First-principles data

MnRuPd6 (space group Fm-3m) by r²SCAN → calculated E_g 0.0 eV
Ca2Zn2HfN4 (space group R-3m) by HSE06 → calculated E_g 1.9 eV